Computed values

Task: estimate the rev-vdW-DF2 result for the (010) surface of BaSn5Te6 (C2/m) (13.6 Å film).
Answer: electron affinity χ 4.34 eV

Task: estimate the r2SCAN meta-GGA result for neutral Vac_Br in Br4 Hg1 Li2 (P4̄2m) (28-atom supercell, elemental reference states).
Answer: E_form 2.58 eV